Calculated properties

* chalcopyrite ZnSiP2 in I-42d: the Wannier-Mott model (on r2SCAN's masses and permittivity) (remark: by the Wannier-Mott model) calculated exciton binding energy included in the optical gap 0.02 eV
* ThMgGe3O9 in R-3, neutral vacant oxygen site: DFT-r2SCAN change in total cell magnetization due to one vacancy 0.00 Bohr magnetons
* H-type La2Si2O7 in P-1, (001) surface, against: SiC: band alignment (HSE06, as a correction to r2SCAN) (remark: from the mean of two faces 0.5 eV apart; about 0.9 eV less on a face of like energy) conduction-band discontinuity ΔE_C relative to cubic SiC at the HSE06 level 3.93 eV
* NaSr2Y2Os6Si6 in Amm2: DFT-r2SCAN heat of formation -0.6 eV/atom